* monoclinic HfO2 [P21/c], Tc on Hf's site, net spin 1 μB at charge -4 and 0 μB at charge -5: DFT-r2SCAN (remark: one charge is never the lowest (negative U); an unsure charge correction; such energies were too low in their lab check) vertical optical ionization energy, electron to the conduction band, initial charge state -5 1.19 eV